DFT results

Task: estimate the HSE06 result for CsRb3K2As2 in P3m1.
Answer: calculated min. direct gap 0.622 eV

Task: estimate the r2SCAN result for Li<sub>2</sub>O (lithium oxide) in P4<sub>2</sub>/mnm (-1.5% uniaxial strain along [100]).
Answer: calculated min. direct gap 4.230 eV